Calculations on the point defect V_As× in AgGeAsO₅ (C2/c) (32-atom cell, from the pure elements) with TM (remark: doubtful: it includes the strain energy of another functional's geometry) yield an E_form of 7.05 eV.
Calculations on the point defect V_Co× (next to 4 Al, 4 Co, 3 Ni and 1 Pt) in Co₄PtNiAl₂ (C2/m) (32-atom cell, from the pure elements) with MACE-MPA-0 (machine-learned potential) yield an E_form of 1.18 eV.